Computed values

Calculations on BaVS3 [P63/mmc] with HSE03 yield a highest spin moment of any atom of 1.276 Bohr magnetons.
With DFT (r2SCAN), we obtain for K2Co2O3 [P21/c] a highest spin moment of any atom of 2.490 Bohr magnetons.